Calculated properties

## SiSn (F-43m)
hybrid DFT (HSE06) results
calculated energy gap: 1.1 eV

## LaFI2, free-standing 2D crystal, 2L, θ = 180°, I atop La
r²SCAN+D3(BJ) results
calculated minimum direct band gap: 3.081 eV

## SrCaAgMg (P-1), 2/2 SL
r²SCAN+D3(BJ) results
calculated energy gap: 0.0 eV

## MnVFeSi (Pmm2), 2/2 SL
rMS-RPBEl results
remark: doubtful: it includes the strain energy of another functional's geometry
E_f: -0.3 eV/atom